Computed values

[r²SCAN] triclinic K₂B₄BiPO₁₂ in P1̄, triclinic: effective mass of electrons = 1.73 m_e
[PET-OMat-S (machine-learned potential)] TiMn2 in Fd-3m, neutral He interstitial, 24-atom cell, Mn-rich: ΔEf = 41.75 eV
[PBEsol+DMFT] tetragonal Fe₄CoSi in P4/mmm, tetragonal, (1 1 0) surface plane, 7.9 Å thick film: largest paramagnetic-state d-shell local moment at long times = 2.512 Bohr magnetons, maximum equal-time d-shell moment = 2.752 Bohr magnetons
[PET-OMat-S (machine-learned potential)] Mn3Ni in P63/mmc: wavenumber of the lowest-lying optical phonon at the Brillouin zone centre (negative if imaginary) = 146.3 cm^-1
[r2SCAN+D3(BJ)-ATM] tetragonal Sr₂Mg₅Si₃ in P4mm, tetragonal, point defect Si(Mg)⁰ (8-fold site), cell size N_atoms = 30: average DOS within approximately ±0.4 eV of the Fermi level = 0.236 states/eV per atom
[HSE] monoclinic HfTi₅N₄O₆ in Cm, monoclinic, point defect Ge(Ti) (site 2 of 5), 1-in-15 replacement: lattice parameter a = 9.955 angstrom, cell length b = 3.814 angstrom, cell parameter along the c axis = 9.917 angstrom, average of the 6 shortest interatomic distances from the doping site = 2.050 angstrom, volumetric strain based on volume per atom = 0.001 %
[HISS] CdCN2 in R-3m, (10-10) surface, 6.1 Å film: calculated band gap = 2.07 eV
[r²SCAN] orthorhombic PtNi₂ in Cmcm, orthorhombic, (0 0 1) surface plane, 9.2 Å thick film: mean nearest-neighbour distance = 2.497 angstrom, z_max − z_min of the slab's atomic positions = 7.412 angstrom, shortest interatomic distance = 2.439 angstrom
[DD-PBE0] cubic zinc monoxide (ZnO) in F4̄3m, cubic: calculated maximum gap around the Fermi energy = 2.774 eV, calculated energy gap between occupied and unoccupied states = 2.774 eV [measured: band gap 3.27 eV (zinc blende)]
[GGA-PBEsol] rhombohedral MgMnC₂O₆ in R3̄, rhombohedral, point defect Cu(Mn), 1-in-4 replacement (remark: doubtful: the moment doesn't fit the electron count, so bands are partly filled on this k-mesh): calculated maximum gap around the Fermi energy = 2.069 eV, calculated energy gap between occupied and unoccupied states = 0.000 eV
[HSE] tetragonal Sr₂Rh₃PtGa₄ in P4̄m2, tetragonal, point defect v(Rh)⁰ (5-fold site), cell size N_atoms = 30: average DOS within approximately ±0.4 eV of the Fermi level = 0.344 states/eV per atom
[HSE] MgLa2GeO6 in R-3, C substituting for O, 8.33% C: calculated maximum gap around the Fermi energy = 1.710 eV, calculated energy gap between occupied and unoccupied states = 1.710 eV, total spin magnetic moment of the cell = 2 Bohr magnetons, maximum local spin moment = 1.038 Bohr magnetons
[r2SCAN+rVV10] Mg2Cr3GaS8 in R-3m, neutral Mg-on-Cr antisite, 28-atom cell, from the pure elements (remark: not the ground state; doubtful: it includes the strain energy of another functional's geometry): ΔEf = 0.56 eV
[r²SCAN] triclinic Na₃LiWO₅ in P1̄, triclinic, point defect W(Na)⁰ (site 2 of 3), cell size N_atoms = 40: total spin magnetic moment of the cell = 1 Bohr magnetons
[AM05] rhombohedral Li₂TlBiCl₆ in R3̄, rhombohedral, point defect v(Cl)⁰, cell size N_atoms = 30: total spin magnetic moment of the cell = 1 Bohr magnetons, maximum local spin moment = 0.700 Bohr magnetons
[vdW-DF-C09] tetragonal Ru₃ZnSi₂ in P4/mmm, tetragonal, (1 0 1) surface plane, 11.1 Å thick film (remark: doubtful: it includes the strain energy of another functional's geometry): specific surface energy = 3.00 J m-2
[GW (G₀W₀@r2SCAN)] triclinic W₂RuSe₄ in P1̄, triclinic: calculated lowest direct bandgap = 1.255 eV
[GGA-PBEsol] tetragonal Ga₆Sn in P4/nbm, tetragonal, (1 0 1) surface plane, 7.1 Å thick film: specific surface energy = 0.61 J m-2
[HSE] orthorhombic SrPbSn₂O₆ in Imm2, orthorhombic, point defect v(Sn)⁰, cell size N_atoms = 30: mean radial displacement of the defect's first coordination shell (positive outward) = 0.295 angstrom, maximum change in position of a host atom = 0.846 angstrom
[GGA-PBEsol] orthorhombic plumbic oxide (PbO₂) in Pnma, orthorhombic, (0 0 1) surface plane, 11.3 Å thick film: ionization potential (IP) = 7.61 eV
[r²SCAN] chalcopyrite cadmium germanium diarsenide in I4̄2d, tetragonal, point defect Bi(Cd), 1-in-8 replacement: lattice parameter a = 6.060 angstrom, cell parameter along the c axis = 11.31 angstrom, average of the 4 shortest interatomic distances from the doping site = 2.848 angstrom, volumetric strain based on volume per atom = 2.831 %
[GGA-PBEsol] Ti3CrCN3 in R3m, neutral N-on-C antisite, 32-atom cell: average DOS within approximately ±0.4 eV of the Fermi level = 0.397 states/eV per atom, spin polarization ratio near the Fermi energy = 4.19 %, total spin magnetic moment of the cell = 8.446 Bohr magnetons, maximum local spin moment = 1.996 Bohr magnetons
[GGA-PBEsol] Tl5Te2Br in I4/mcm, neutral Tl vacancy (6-fold site), 32-atom cell, from the pure elements (remark: doubtful: a label or description may not fit the structure that was computed): ΔEf = 0.81 eV
[r²SCAN] Zr5Pb3P in P63/mcm, S substituting for P, 1 in 4: average DOS within approximately ±0.4 eV of the Fermi level = 0.502 states/eV per atom
[r2SCAN+rVV10] trigonal Zr₃SiS₈ in P3̄m1, trigonal: average DOS within approximately ±0.4 eV of the Fermi level = 0.138 states/eV per atom, alloy formation enthalpy from the P3̄m1 parent compounds SiS₂ and ZrS₂ = 96.83 meV atom⁻¹
[OFR2] tetragonal BaIrNiAs₂ in I4̄m2, tetragonal, point defect Niᵢ⁰, cell size N_atoms = 25: average DOS within approximately ±0.4 eV of the Fermi level = 0.567 states/eV per atom
[rev-vdW-DF2] Ta6MoC7 in C2/m, neutral C vacancy (site 3 of 4), 42-atom cell: average DOS within approximately ±0.4 eV of the Fermi level = 0.339 states/eV per atom
[DFT-LDA] monoclinic Ca₂GaAl₂ in C2/m, monoclinic, point defect Sn(Ga), 1-in-6 replacement (remark: doubtful: it includes the strain energy of another functional's geometry): ΔE_sub = -0.10 eV
[r2SCAN+rVV10] tetragonal In₂Al₂PAs₃ in P4̄m2, tetragonal, point defect Sn(P), 1-in-4 replacement (remark: doubtful: the k-mesh, or the interpolation on it, may be too coarse): total spin magnetic moment of the cell = 0.333 Bohr magnetons, maximum local spin moment = 0.075 Bohr magnetons
[DFT-LDA] CdI2-type zirconium(IV) telluride, point defect Re(Zr), 1-in-9 replacement (remark: doubtful: the smearing may have much effect on the result): average DOS within approximately ±0.4 eV of the Fermi level = 0.455 states/eV per atom, total spin magnetic moment of the cell = 0.001 Bohr magnetons, maximum local spin moment = 0.000 Bohr magnetons
[HSE] rhombohedral Sr₂CuSi in R3m, rhombohedral (remark: doubtful: it includes the strain energy of another functional's geometry): E_f = -0.30 eV atom⁻¹
[r²SCAN] orthorhombic SrPd₄Si in Pmma, orthorhombic, point defect Ba(Sr), 1-in-4 replacement: ΔE_sub = 0.36 eV